Calculated properties

Within r2SCAN+rVV10, a film of cubic SrF₂(111) on hexagonal LaSeF(101̄2), coincidence cell 2 is found to have a work of separation of 0.795 J/m², a shortest distance across of 2.35 Å and an interface dipole of -0.468 eV.
Within r2SCAN+rVV10, a film of rock-salt KF(100) on monoclinic ZrS₃(001) is found to have a work of separation of 0.228 J/m², a shortest distance across of 3.37 Å and an interface dipole of -0.112 eV.
Within r²SCAN, the (001) surface of TiTa2InB4 in Pmmm is found to have a work function of 3.90 eV.
a film of monoclinic MgWO₄(111̄) on monoclinic ZrO₂(111̄), coincidence cell 2 was studied in r2SCAN+rVV10, where its work of separation equals 1.67 J/m², its shortest distance across equals 2.00 Å and its interface dipole equals 0.384 eV.
Within r²SCAN, the (110) surface plane of tetragonal Ti₄Ga₂N in #123 is found to have a surface energy of 1.66 J/m².
the cubic GaAs(100)/tetragonal CaHI(001) interface was studied in r2SCAN+rVV10 with HSE06 band edges, where its valence offset (film less substrate) equals 2.17 eV and its conduction offset (film less substrate) equals -0.435 eV.
rhombohedral CaCdHf₂O₆ in #148 was studied in HSE, where its calculated band gap with spin-orbit coupling equals 5.25 eV.
orthorhombic CoNi in #51 was studied in GGA-PBEsol, where its largest atomic moment equals 1.74 μB, its magnetisation equals 1.33 T, its size of the spin polarisation at Fermi level equals 69 % and its lead of parallel spins over the best other order equals 75 meV per magnetic atom. As measured, Co0.5Ni0.5 (alloy, fcc, Fm-3m) has a saturation moment per atom of 1.173 μB (298 K). As measured, CoNi (Fm-3m) has an ordered moment of 1.8 μB (for Co, neutron diffraction).
Within r2SCAN+rVV10, Fm-3m TiC(100) on Fm-3m VH2(111) is found to have a work of separation of 1.75 J/m², a shortest distance across of 1.97 Å and a contact potential of 0.0422 eV.
Fm-3m Pt(111) on Fm-3m Al(111), fit 2 was studied in r2SCAN+rVV10, where its work of separation equals 4.74 J/m², its shortest distance across equals 2.36 Å and its contact potential equals 1.70 eV.
orthorhombic ordered CaSn₀.₇₅Ge₀.₂₅ in #25 (partner: GaN(10-10), face: (0 0 1)) was studied in r2SCAN+rVV10 with HSE06's edges, where its Schottky barrier for electrons against GaN(10−10) by r2SCAN+rVV10 with HSE06's edges equals 0.99 eV and its Schottky barrier for holes against GaN(10−10) by r2SCAN+rVV10 with HSE06's edges equals 2.26 eV.
a film of cubic Ir(100) on cubic PdCu₃(100), coincidence cell 2 was studied in r2SCAN+rVV10, where its work of separation equals 5.25 J/m², its shortest distance across equals 2.64 Å and its contact potential equals 1.19 eV.
P63/mmc Ti2GaC(0001) on P42/mnm MgSb2O6(101) was studied in r2SCAN+rVV10 with HSE06 band edges (remark: this method failed a lab check: a barrier's change between two metals on one substrate), where its electron barrier equals -0.222 eV and its hole barrier equals 3.49 eV.
Within r2SCAN+rVV10, F-43m CdTe(100) on P-3m1 SrMg2Sb2(10-11) is found to have a work of separation of 0.593 J/m², a shortest distance across of 2.83 Å and an interface dipole of 0.809 eV.
Ta2N3Cl in Fmmm was studied in r²SCAN, where its density equals 7.61 g/cm³, its energy above competing phases equals 223 meV/atom, its cohesive energy equals 6.38 eV/atom and its states at Fermi level equals 0.08 per eV per atom.
Within r2SCAN+rVV10 with HSE06 band edges, the antifluorite Li₂O(111)/hexagonal MoSe₂(0001) interface is found to have a valence offset (film less substrate) of -0.455 eV and a conduction offset (film less substrate) of 4.81 eV.
tetragonal WC in #109 was studied in r²SCAN, where its bulk modulus equals 408 GPa. As measured, WC (P-6m2) has a bulk modulus of 421 GPa.
Within HSE06 + spin-orbit coupling, In0.3125Al0.6875N/AlN on GaN(0001) is found to have an electron barrier from the first layer into the second of 1.62 eV and a calculated second layer's gap of 5.08 eV.
Fm-3m LiF(100) on P63mc CdS(10-10) was studied in r2SCAN+rVV10, where its work of separation equals 0.255 J/m², its shortest distance across equals 2.43 Å and its interface dipole equals -1.09 eV.
V4N in P3121 was studied in r²SCAN, where its density equals 6.12 g/cm³, its energy above competing phases equals 86 meV/atom, its cohesive energy equals 5.28 eV/atom and its states at Fermi level equals 0.60 per eV per atom.
Within HSE, HgCdS2 in I-42d is found to have a calculated band gap of 1.25 eV.
a film of trigonal Ag₂F(101̄0) on rhombohedral CuAlO₂(011̄2) was studied in r2SCAN+rVV10, where its shortest distance across equals 1.80 Å and its interface dipole equals 0.0501 eV.
Within r2SCAN+rVV10, a film of cubic SrS(100) on cubic PbTiO₃(100) is found to have a work of separation of 0.741 J/m², a shortest distance across of 2.48 Å and an interface dipole of -0.457 eV.
a film of cubic NaCl(100) on tetragonal AlInAs₂(001) [zincblende (100)] was studied in r2SCAN+rVV10, where its work of separation equals 0.265 J/m², its shortest distance across equals 2.83 Å and its interface dipole equals -0.757 eV.